First-principles data

crystal  space group  theory  maximum polar-mode LO frequency ωLO [cm^-1]
BaPdTe  P63/mmc  r²SCAN and r²SCAN+rVV10  147
rock-salt LuN  -  DFT (r2SCAN)  545
NaBr·2H2O  P21/c  r²SCAN and r²SCAN+rVV10  3687
rhombohedral CdAlAsSe  R3m  r²SCAN and r²SCAN+rVV10  377
tetragonal NdOCl  P4/nmm  DFT (r2SCAN)  552
La6MgSn2S14  P3  DFT (r2SCAN)  404
monoclinic Li3TaO4  C2/m  DFT (r2SCAN)  826
tetragonal Cs3ZnH5  I4/mcm  DFT (r2SCAN)  1464
triclinic NaPr(SeO4)2  P-1  DFT (r2SCAN)  955
double perovskite Sr2NdBiO6  -  DFT (r2SCAN)  626
monoclinic Sr2NbN3  C2/c  DFT (r2SCAN)  916
K2Cu(CO3)2  Fdd2  r²SCAN and HSE06  1607
olivine-type LiScSiO4  -  DFT (r2SCAN)  1085
hexagonal YGaO3  P6_3cm  DFT (r2SCAN)  729
M'-LuTaO4  -  DFT (r2SCAN)  830
orthorhombic ZrP2S7  Fddd  r²SCAN and r²SCAN+rVV10  640